We ran PBE0-D3(BJ) on r²SCAN+rVV10 geometries on the reaction W-O + H2S → W-SH + H-O of one molecule with one W-O bond in a-WO3 (at one 1.7 Å bond picked for a low product, with the attacked W bonded to 4 O, and the leaving O to 1 W) (remark: barely checked against measurements; a learned potential made the glass; its cells are open ones, with large voids; probably about 0.2 eV too low, to judge by coupled cluster on molecules; the search is unsure in glasses with a metal; the attacked bond doesn't fully break) and found that its transition-state energy relative to the gas-phase molecule and pristine glass is 0.49 eV.

We ran r²SCAN on O-vacancy-assisted migration of O-site Cl in wurtzite beryllium oxide in P6_3mc (path: the lowest for long-range travel within one plane, charge +1) (remark: a rival form or path lies close; not checked against measurements) and found that its lowest principal value of the elastic dipole difference, saddle point minus orientation-averaged ground state (positive = expansive) is 1.3 eV, its middle principal value of the elastic dipole difference between the transition state and the orientational average of the ground state, positive for expansion is 4.9 eV and its largest principal value of the saddle-point elastic dipole tensor relative to the orientationally averaged ground-state dipole tensor (positive for lattice expansion) is 13.8 eV.

We ran binary-encounter-Bethe (BEB) theory on G0W0 levels//ωB97X-D3(BJ) on gaseous MoCpBr2 (name: dibromo(cyclopentadienyl)molybdenum) (remark: not checked against measurements) and found that its total electron-impact ionization cross section at 50 eV is 25.6 Å², its total electron-impact ionization cross section at 70 eV is 26.2 Å², its total electron-impact ionization cross section at 100 eV is 24.9 Å², its total electron-impact ionization cross section at 200 eV is 19.1 Å², its total electron-impact ionization cross section at 500 eV is 11.0 Å² and its total electron-impact ionization cross section at 1000 eV is 6.59 Å².

We ran r²SCAN+rVV10 on AlN with dual cation substitution by Mg (8.33%) and Si (8.33%) in the layered-hexagonal (h-BN-type) phase, layers held planar (clamped to the wurtzite phase's (0001) plane at 0% biaxial strain, one quasi-random Al40Mg4Si4N48 cell) (remark: not checked against measurements) and found that its a lattice parameter is 3.109 Å and its c-axis lattice constant is 4.407 Å.